At the transition-state theory on r2SCAN+rVV10 (no better than guessing on published processes) level, the initial uptake of tricarbonyl(trimethylenemethane)ruthenium after the inhibitor N,N-dimethylaniline (100 Pa; a full layer wherever it stays) on bare TiN(100) versus amorphous SiO2 with 4.1 OH per nm² (precursor pressure at the surface 10 Pa) (remark: this method missed its lab check on sticking probabilities; first steps on ideal surfaces, not a film's selectivity; one patch of a glass that a learned potential made; the reference surface relaxed to a lower form; the slab has a lower form; this approach missed its lab check on selectivity) shows a log10 of the uptake rate on TiN(100) over that on SiO2 at 150 °C of 7.2.